Computed values

Ni(CH3N(CH3)CH2C(CH3)O) adsorbed on Al/Ni-terminated NiAl(110) by rev-vdW-DF2 => d_Ni–N of the adsorbed species 1.99 angstrom, longest carbon-nitrogen bond length in the adsorbate 1.50 angstrom